Simulation summary

H2O adsorbed on a full inhibitor layer of (dimethylamino)trimethylsilane (bound by SiMe3(NMe2) + H* → SiC3H9* + C2H7N; 0.7 per nm²) on SiOCH model surface of methylated a-SiO2 (2.8 Si-CH3/nm², 1.4 OH/nm²) (1.45 nm² periodic slab model) was studied in transition-state theory on HSE06-D3(BJ)//r2SCAN+rVV10 (remark: r2SCAN+rVV10 missed its lab check on layers' densities and losses; one patch of a glass that a learned potential made; the slab may have a lower form), where its Arrhenius activation energy of molecular desorption (250 °C) equals 0.19 eV, its log10 of the rate constant of molecular desorption in s⁻¹ (150 °C) equals 12.2, its log10 of the rate constant of molecular desorption in s⁻¹ (250 °C) equals 12.6, its log10 of the rate constant of molecular desorption in s⁻¹ (350 °C) equals 12.9 and its log10 of the rate constant of molecular desorption in s⁻¹ (450 °C) equals 13.1.